Calculated properties

PET-OMat-S (machine-learned potential) predicts that Al2AsSb in P-4m2 has an E_form of -0.3 eV atom⁻¹.